Q: What does DFT-r2SCAN give for B2C2Lu in P4/mbm?
A: The magnetic moment is 0.0 μB/atom.

Q: What does r2SCAN+D4 give for body-centered tetragonal BN?
A: The magnetic moment is 0.0 μB/atom.

Task: estimate the DFT-r2SCAN result for Ru3Sc7Zr10 in P1.
Answer: magnetic moment 0.0 μB/atom

Task: estimate the DFT-HSE06 result for TlCuZrS3 in Cmcm.
Answer: magnetic moment 0.0 μB/atom